Calculated properties

1. BaFMnP in No. 129, neutral vacancy on the F sublattice (V_F), 32 atoms/cell: DFT-r2SCAN electronic density of states near the Fermi level (within about 0.4 eV) 0.305 states/eV per atom, net magnetic moment of the simulation cell (spin only) 38.1 μ_B, largest local magnetic moment (spin contribution) 4.278 μ_B
2. La2MgSn9 in No. 123, neutral vacancy on the Sn sublattice (V_Sn) (site 3 of 4), 24 atoms/cell: MS-PBEl electronic density of states near the Fermi level (within about 0.4 eV) 0.552 states/eV per atom